Calculated properties

Compound & Space group & Case & Theory & Calculated band gap [eV] \\
\hline
rhombohedral Pt3Te8 & #148 & (0001) slab, 7.2 Å thick layer & HSE06 hybrid DFT & 0.00 \\